Simulation summary

When a Zn atom (bonded to 4 O at 1.96 to 2.00 Å) in a-InGaZnO<sub>4</sub> (low density, 5.24 g/cc) (quenched sample no. 2, free of defects) is calculated with HSE06 on r2SCAN geometries (remark: such values missed their lab check; a learned potential made the glass), the quadrupole coupling C_Q of ⁶⁷Zn is 26.4 MHz.